When Al5Rh [Pmma, orthorhombic] is calculated with r2SCAN meta-GGA, the mean Rh Bader volume is 35.0 Å³ and the mean Al Bader volume is 12.7 Å³.